Simulation summary

tetragonal TiAl3 (space group I4/mmm), B_{i} diffusion
functional: PBEsol on rescaled r2SCAN geometries
remark: not checked against measurements
migration barrier for 3D diffusion without ZPE correction: 1.91 eV
energy barrier to diffusion in 3D with zero-point vibrational energy from r2SCAN: 1.86 eV

CFC(O)O* dissociation to CC(O)O* + F* at the (111) surface of iridium
functional: rev-vdW-DF2
breaking C-F bond distance at the TS: 1.97 angstrom
imaginary frequency of the transition state (magnitude, rigid slab): 280 cm-1
Q_ads^TS (Bader, net): -1.06 e
E_ZPE(TS) − E_ZPE(IS): -0.05 eV

monolayer Cl-terminated Si(111) (one Cl per top Si atom) after uptake of a further 6.9 Cl atoms per nm², lateral cell area of 1.15 nm²
functional: r2SCAN+rVV10
remark: a rebuilt layer, which a real surface needn't reach; from a provisional projection
⟨ICOHP⟩ of intact Si–Si back bonds prior to surface modification (lifted surface Si bearing 1 added Cl): -5.52 eV
average ICOHP of the intact back bonds to Si after modification, for a lifted surface Si atom bonded to 1 added Cl: -5.06 eV

gaseous Mo(CO)(N2), name: carbonyl(dinitrogen)molybdenum
functional: ωB97X-D3(BJ)
remark: a ground state's spin is unsure
distance between the molybdenum and carbon atoms: 2.016 angstrom
center–ligand internuclear distance R(Mo–N): 2.142 angstrom
θ(C–Mo–N): 180 °

gaseous AlH(CH3)Cl, at 10 Pa with 100 Pa N2 as the bath gas
functional: unimolecular rate theory on ωB97M(2)//PBE0-D3(BJ)
remark: the same calculation in ωB97M-V missed its lab check on main-group rates
common logarithm of the total one-step unimolecular decomposition rate constant, in s⁻¹, at 100 °C: -29.6
common logarithm of the total one-step unimolecular decomposition rate constant, in s⁻¹, at 200 °C: -20.5
common logarithm of the total one-step unimolecular decomposition rate constant, in s⁻¹, at 300 °C: -14.4
common logarithm of the total one-step unimolecular decomposition rate constant, in s⁻¹, at 400 °C: -10.1
T at which k_uni,tot = 0.01 s⁻¹ (one-step decomposition): 735 °C

Hf0.5Zr0.5O2 (polar orthorhombic Pca2₁) doped with Y on 6.25% of the cation sublattice and charge-balanced by vacancies on 1.56% of O sites, (111)-oriented film at +1% epitaxial strain, biaxial, one Hf15Zr15Y2O63 special quasirandom structure, uniform switching in which polar layers become spacers and vice versa
functional: PBEsol
remark: not checked against measurements
ferroelectric switching barrier: 38.2 meV per formula unit
reaction energy of polarization switching, E_final − E_initial, without dopant rearrangement: 13.5 meV per formula unit
P_s along c (ΔP/2): 46.5 μC cm⁻²

a free-standing (101) film of 12 cation layers cut from polar orthorhombic (Pca21) HfO2, polar axis c, bare
functional: one-shot HSE06 on r2SCAN+rVV10 orbitals and geometries
remark: not checked against measurements; it may have no barrier to the lower form; only metastable; the k-mesh can miss a band edge
bulk-referenced electron affinity (positive polarization face): -0.71 eV
bulk-referenced electron affinity (negative polarization face): 3.39 eV

Be substituting for Al at the 180° domain wall on (21-30) in wurtzite AlN, an IDB* broken by a kink at every 2.5 cells, which steps forward by shifting these kinks along, carrying one defect of charge -1 on every 82 Å² of wall
functional: PBEsol on r2SCAN+rVV10 geometries
remark: not checked against measurements; uncorrected for its images' field, which can attract the wall
E_a for the wall step through the defect, easier direction: 0.848 eV
barrier to the wall stepping through the defect in the less favorable direction: 0.848 eV
E_a for domain-wall motion past the defect (overall, easy direction): 1.080 eV
ΔE_barrier for the DW to pass the defect, overall, harder direction: 1.098 eV

wurtzite AlN with Ca on 8.33% of the cation sites and Si on 8.33% of the cation sites, (0001) film at +3% biaxial strain, one quasi-random Al40Ca4Si4N48 cell
functional: LDA
remark: the same calculation in r2SCAN+rVV10 missed its lab check
in-plane optical dielectric constant (perpendicular to c): 4.73
out-of-plane optical dielectric constant (parallel to c): 4.88

wurtzite ZnO, vacancy–vacancy complex (V_{O}–V_{O}), total magnetization (μB): 0 for q = +2, 1 for q = +1
functional: DD-r2SCAN
remark: one charge is never the lowest (negative U); from an extrapolated curve; such values missed their lab check
ΔE_rel at q = +1, initial geometry q = +2: 1.04 eV
Huang–Rhys factor in charge state +1, starting from the geometry of charge state +2: 58

amorphous Si3N4 with 4.3×10¹⁴ cm⁻² NH2 and 4.3×10¹⁴ cm⁻² NH, reaction [C4H7O2]* + HfCl4 → Cl* + [C4H7O2]HfCl3 at a full inhibitor layer of butanoic acid (bound by nPrCOOH + NH2* → C4H7O2* + NH3; 4.3 per nm²), less one molecule per cell,, lateral cell area: 1.16 nm²
functional: r2SCAN+rVV10
remark: not checked against measurements; its edge-sharing tetrahedra may be unusually reactive; one patch of a glass that a learned potential made; the slab has a lower form
E(adsorbed products) − E(separated reactants): -0.81 eV
ΔE_rxn (separated reactants → separated products): 0.34 eV

the aqueous half-reaction [Ru(HO2)2(H2O)4]²⁺ + e⁻ ⇌ [Ru(HO2)2(H2O)4]⁺, ligand, in any protonation state: peroxide
functional: r2SCAN-D4/SMD//B3LYP-D4 with no outer waters and a literature proton hydration energy
remark: the same calculation in ωB97M-V/SMD missed its lab check; the method's mean absolute error on like measurements is 0.26 V
standard electrode potential vs SHE: 0.73 V

the aqueous cleavage of the Si-C bond of Si(OH)3-CH2NH2 (a cluster model of a low-k film, as made or after a plasma) by HF2⁻, 3 further explicit waters, etchant at 1 mol/L, associative path
functional: ωB97M-V/C-PCM//B3LYP-D4
remark: this method missed its lab check; B3LYP-D4 and ωB97M-V disagree, so the saddle may be misplaced
free energy of activation ΔG_act (25 °C, max. rise from reactants or any prior minimum): 99.3 kJ/mol
log10 of the pseudo-first-order Eyring rate constant per bond in s⁻¹ at 25 °C and 1 mol/L etchant: -4.6

gaseous Ni(OMe)⁻, triplet, anion of: methoxonickel
functional: PBE0-D3(BJ)//ωB97X-D3(BJ)
remark: the singlet is spin-contaminated, so the true gap is probably about twice this; a ground state's spin is unsure
singlet energy relative to the triplet (without ZPE): 0.21 eV

the gas-phase dissociative ionization e⁻ + ReO3(NH2) → ReO3⁺ + NH2 + 2 e⁻
functional: ωB97M-V//ωB97X-D3(BJ)
remark: not checked against measurements
thermodynamic energy threshold E_thr at 0 K: 14.69 eV

cubic Mo (space group Im-3m), Si substituting for Mo at the unstable stacking fault for 1/2[1-11] slip on (110)
functional: RPBE on r2SCAN geometries
remark: not checked against measurements
segregation energy at the site closest to the fault plane (negative = bound): -0.591 eV

protonation of adsorbed acac by NH3* to form Hacac* and NH2* on Pt(111), Hacac: acetylacetone (enol), acac: acetylacetonate
functional: harmonic transition-state theory on r2SCAN+rVV10//rev-vdW-DF2
remark: the same calculation in rev-vdW-DF2 missed its lab check on barriers; the barrier may be too low, as DFT didn't follow the whole path
log10 k_fwd (s⁻¹ per site, unit coverages) at 200 °C: 2.0
log10 k_fwd (s⁻¹ per site, unit coverages) at 300 °C: 3.7
log10 k_fwd (s⁻¹ per site, unit coverages) at 400 °C: 5.0
lg(k_rev/s⁻¹) at 300 °C, site-normalised, unit coverages: 7.4

amorphous Si28B6P4O75 (BPSG, 3 B : 2 P : 14 Si), reaction B-O + HF → B-F + H-O of one molecule with one B-O bond, one representative bond, r = 1.36 Å, attacked atom B (neighbors O ×3), leaving atom O (neighbors B ×1, Si ×1, bond angle 124°)
functional: r2SCAN on r2SCAN+rVV10 geometries
remark: not checked against measurements; the glass is a bond-switching model
pre-reactive complex energy relative to the separated reactants (free molecule and empty glass): -0.32 eV

gas-phase reaction PtCp2 + H2O → PtCp(OH) + CpH
functional: ωB97M(2)//PBE0-D3(BJ)
remark: not checked against measurements; the saddle lies below the separated products; the barrier from the reactants' complex may be much higher
single-step enthalpy barrier at 298 K from separated reactants: 60.2 kJ/mol

m-Hf0.5Zr0.5O2 (111) slab in vacuum (P21/c, 5 cation layers), ordering: alternating Hf/Zr planes, surface substitution: O → 2 F, substitutions per face per cell: 1, cell area: 49 Å²
functional: r2SCAN+rVV10
remark: not checked against measurements
average metal–oxygen bond distance for O bonded to 3 cations on the side with the higher vacuum level: 2.16 angstrom
average Bader charge of O bonded to 3 cations at the surface with the higher vacuum level: -1.33 e
average metal–oxygen bond distance for O bonded to 4 cations on the side with the higher vacuum level: 2.20 angstrom
average Bader charge of O bonded to 4 cations at the surface with the higher vacuum level: -1.35 e

GaF3(01-12) at its fivefold site, reaction Ga* + 3 F* + Zn(C2H5)2(g) → Ga vacancy + GaF2(C2H5)(g) + ZnF(C2H5)(g) at a top Ga atom (originally bonded to 5 F), 2.01 nm² cell
functional: r2SCAN+rVV10
remark: this method missed its lab check on which materials etch
overall ΔE per removed atom: 4.03 eV

fluorosilicate glass (SiOF) with 7% F (modelled as Si36F8O68), reaction Si-O + H2O → Si-OH + H-O of one molecule with one Si-O bond, at one 1.62 Å bond picked for a low transition state, with the attacked Si bonded to 1 F and 3 O, and the leaving O to 2 Si at an angle of 135° to the bond, at the transition state
functional: r2SCAN+rVV10
remark: the glass is a bond-switching model
imaginary frequency (rest of the glass fixed): 829 cm-1
Si–O distance (attacked atom to leaving atom): 2.02 angstrom
r(Si_attacked–O_molecule): 1.72 angstrom
internuclear distance r from the transferred H to the O of the attacking molecule: 1.16 angstrom
distance d(O–H) between the leaving and transferred atoms: 1.26 angstrom

the aqueous oxidation of the Si-Si bond of SiH3-SiH3 (a cluster model of silicon) by H2O2 with F⁻, 3 further explicit waters, etchant at 1 mol/L, its parts already together, an alternative to the lowest path found, multistep oxidation
functional: ωB97M-V/SMD//B3LYP-D4
remark: this method missed its lab check
free energy of activation ΔG_act (25 °C, max. rise from reactants or any prior minimum): 101.9 kJ/mol

amorphous organosilicate dielectric (SiCOH) averaging 0.33 methyl groups per silicon atom (simulated as Si30C10O55H30), one H2O molecule
functional: transition-state theory on PBE0-D3(BJ) on r2SCAN+rVV10 geometries
remark: not checked against measurements; the glass is a bond-switching model; uncertain by an order of magnitude or more; a real film may be far more permeable; in some cells one of the path's saddles is unconfirmed, so the barrier may be too low, or a lower path may be missing
log10 P (P in mol m⁻¹ s⁻¹ Pa⁻¹, dilute gas, 200 °C, median of 5 cells): -16.3
log10 P (P in mol m⁻¹ s⁻¹ Pa⁻¹, dilute gas, 400 °C, median of 5 cells): -15.7